Computed values

At the LAK with a full core hole on r2SCAN geometries level, an O atom (of a hydroxyl; neighbours Zn at 1.94 Å (which has 4 O), In at 2.11 Å (5 O); H at 0.990 Å; 0.99 Å from the defect) at interstitial H (charge +1; as a hydroxyl; nearest metals Zn at 2.5 Å, In at 2.6 Å, Ga at 2.9 Å, Zn at 2.9 Å and Zn at 3.1 Å) in amorphous InGaZnO4 (cooled at 3 K/ps) (1 eV broadening, energy scale calibrated to ZnO's measured peak) (remark: not checked against measurements; a learned potential made the glass; includes a lasting rearrangement of the glass) shows an O K-edge σ_abs at peak 1 of 3 of 0.78 Mb, a peak absorption cross section at the oxygen K edge (2nd peak out of 3) of 1.31 Mb and an O K-edge NEXAFS cross section at the 3rd of 3 maxima of 0.71 Mb.
At the r2SCAN with half a core hole level, an O atom (neighbours In at 2.05 Å (which has 5 O), In at 2.08 Å (5 O), In at 2.31 Å (6 O), In at 2.56 Å (6 O)) in amorphous indium gallium zinc oxide with an atomic ratio of In:Ga:Zn = 3:1:2 (undefected host, quenched structure no. 3, broadening width 1 eV, energies corrected to reproduce the experimental peak in ZnO) (remark: not checked against measurements; a learned potential made the glass) shows an O K-edge σ_abs at peak 1 of 3 of 1.36 Mb, a peak absorption cross section at the oxygen K edge (2nd peak out of 3) of 0.87 Mb and an O K-edge NEXAFS cross section at the 3rd of 3 maxima of 0.46 Mb.
At the r2SCAN with half a core hole level, an O atom (neighbours In at 1.99 Å (which has 5 O), In at 2.04 Å (6 O), In at 2.11 Å (6 O)) in amorphous indium gallium zinc oxide with an atomic ratio of In:Ga:Zn = 5:1:3 (undefected host, quenched structure no. 4, broadening width 1 eV, energies corrected to reproduce the experimental peak in ZnO) (remark: not checked against measurements; a learned potential made the glass) shows an O K-edge σ_abs at peak 1 of 3 of 0.79 Mb, a peak absorption cross section at the oxygen K edge (2nd peak out of 3) of 0.99 Mb and an O K-edge NEXAFS cross section at the 3rd of 3 maxima of 0.47 Mb.
At the LAK with a full core hole on r2SCAN geometries level, an O atom (neighbours Zn at 1.93 Å (which has 4 O), Zn at 1.96 Å (4 O), In at 2.09 Å (6 O)) in amorphous indium gallium zinc oxide with an atomic ratio of In:Ga:Zn = 5:1:6 (undefected host, quenched structure no. 3, broadening width 1 eV, energies corrected to reproduce the experimental peak in ZnO) (remark: not checked against measurements; a learned potential made the glass) shows an O K-edge σ_abs at peak 1 of 4 of 1.00 Mb, a peak absorption cross section at the oxygen K edge (2nd peak out of 4) of 0.73 Mb, an O K-edge NEXAFS cross section at the 3rd of 4 maxima of 0.58 Mb and an oxygen K-edge X-ray absorption cross section at peak 4 of 4 of 0.42 Mb.